A neutral Se antisite on the Sb site (Se_Sb) (site 1 of 2) in triclinic K2Sb2SeTe3 (P1, #1) (32-atom supercell, referenced to the pure elements) was studied in r²SCAN, where its formation enthalpy equals 1.32 eV.

A neutral B vacancy in YZrB4 (P6/mmm) (24-atom cell, from the pure elements) was studied in GGA-PBEsol, where its formation enthalpy equals 3.48 eV.

A neutral Sb vacancy (V_Sb) in tetragonal InGaAl2Sb4 (P-42m, #111) (32-atom supercell, referenced to the pure elements) was studied in HSE (remark: doubtful: it includes the strain energy of another functional's geometry), where its formation enthalpy equals 0.60 eV.

Within HSE, a neutral Ga antisite on the Sb site (Ga_Sb) in hexagonal Ti7Nb3Ga3Sb3 (P-62m, #189) (32-atom supercell, referenced to the pure elements) (remark: doubtful: it includes the strain energy of another functional's geometry) is found to have a formation enthalpy of 0.25 eV.

A neutral Hf self-interstitial (Hf_i) in tetragonal Hf3Si2 (P4/mbm, #127) (in the hafnium-rich limit, using a cell of 30 atoms) was studied in optB88-vdW (remark: doubtful: it includes the strain energy of another functional's geometry), where its formation enthalpy equals 5.68 eV.

A neutral Pt interstitial in RaPtBiO6 (P312) (27-atom cell, from the pure elements) was studied in r²SCAN, where its formation enthalpy equals 2.49 eV.

A neutral Ga antisite on the Y site (Ga_Y) in tetragonal YPt6Ga (P4/mmm, #123) (32-atom supercell, referenced to the pure elements) was studied in GGA-PBEsol, where its formation enthalpy equals 2.42 eV.

A neutral Ba vacancy (V_Ba) in tetragonal BaZnIn3 (I4mm, #107) (25-atom supercell, referenced to the pure elements) was studied in PET-MAD-S 1.6 (machine-learned potential), where its formation enthalpy equals 3.34 eV.

A neutral Zr antisite on the I site (Zr_I) (3-fold site) in rhombohedral Zr6BI12 (R-3, #148) (38-atom supercell, referenced to the pure elements) was studied in GGA-PBEsol, where its formation enthalpy equals 4.75 eV.

Within GGA-PBEsol, a neutral Zn-on-Y antisite in Y2Co3ZnGe4 (P-4m2) (30-atom cell, from the pure elements) is found to have a formation enthalpy of 3.84 eV.

A neutral Pd antisite on the Fe site (Pd_Fe) (next to 3 Fe, 8 Ni and 1 Pd) in triclinic Fe4PdNi7 (P-1, #2) (24-atom supercell, referenced to the pure elements) was studied in r²SCAN, where its formation enthalpy equals 0.10 eV.

A neutral Al-on-La antisite in La2Pd4Al3Si (P-4m2) (30-atom cell, from the pure elements) was studied in r²SCAN, where its formation enthalpy equals 3.15 eV.

A neutral Nb vacancy (site 4 of 7) in TaNb15 (Cmmm) (32-atom cell, Nb-rich) was studied in HSE (remark: doubtful: it includes the strain energy of another functional's geometry), where its formation enthalpy equals 3.11 eV.

Within r2SCAN+rVV10, a neutral Sb self-interstitial (Sb_i) in orthorhombic Al6As5Sb (Pmm2, #25) (48-atom supercell, referenced to the pure elements) is found to have a formation enthalpy of 4.26 eV.

A neutral Se-on-S antisite (next to 1 Hg and 3 Zn) in HgZnSSe (Pm) (32-atom cell, from the pure elements) was studied in PET-OMAD-S (machine-learned potential), where its formation enthalpy equals 0.11 eV.

A neutral Se vacancy (site 2 of 4) in TaW2MoSe8 (P-6m2) (36-atom cell, from the pure elements) was studied in HSE (remark: doubtful: it includes the strain energy of another functional's geometry), where its formation enthalpy equals 3.42 eV.

A neutral Pb vacancy in Zr5Pb3O (P63/mcm) (36-atom cell, from the pure elements) was studied in r2SCAN-L (remark: doubtful: it includes the strain energy of another functional's geometry), where its formation enthalpy equals 2.31 eV.

Within optB86b-vdW, a neutral N antisite on the C site (N_C) (next to 6 Ti) in trigonal HfTi2C2N (P3m1, #156) (54-atom supercell, referenced to the pure elements) (remark: doubtful: it includes the strain energy of another functional's geometry) is found to have a formation enthalpy of -1.91 eV.

Within r²SCAN, a neutral Co vacancy (V_Co) in orthorhombic MoIr2Co (Cmcm, #63) (32-atom supercell, referenced to the pure elements) (remark: doubtful: a missing or small moment may come from starting with too little spin, or none) is found to have a formation enthalpy of 1.70 eV.

Within GGA-PBEsol, a neutral vanadium vacancy (Vac_V) in tetragonal V2MoRu (P4/mmm, #123) (32-atom supercell, referenced to the pure elements) is found to have a formation enthalpy of 3.26 eV.

A neutral Pt vacancy (V_Pt) (site 2 of 4) in monoclinic Sr3Pt8Zn (Cm, #8) (36-atom supercell, referenced to the pure elements) was studied in r²SCAN, where its formation enthalpy equals 2.16 eV.

A neutral In antisite on the Mg site (In_Mg) in tetragonal SrMg2In9 (P4/mmm, #123) (24-atom supercell, referenced to the pure elements) was studied in GGA-PBEsol, where its formation enthalpy equals 0.28 eV.

Within PET-OMat-S (machine-learned potential), a neutral Sc vacancy (V_Sc) in rock-salt scandium phosphide (in the phosphorus-rich limit, using a cell of 32 atoms) is found to have a formation enthalpy of 3.09 eV.

Within r²SCAN, a neutral P-on-Cu antisite in YCu4P2 (P42/mnm) (28-atom cell, from the pure elements) is found to have a formation enthalpy of 1.56 eV.